Computed values

## Sn solute atom in the [001]-tilt Σ5 (310) symmetric grain boundary of bcc W, one solute atom per 0.79 nm²
DFT-PBEsol results
remark: the same calculation in r2SCAN missed its lab check
segregation energy at the most stable site, relative to a substitutional site in bulk W (negative = favorable segregation): -1.02 eV